With r²SCAN, we obtain for CrSnO(BO3) (No. 62) a net spin moment of 0.00 μB/atom.
With r²SCAN+rVV10, we obtain for Mg2As2O7 (Cm) a formation energy per atom of -1.93 eV/atom.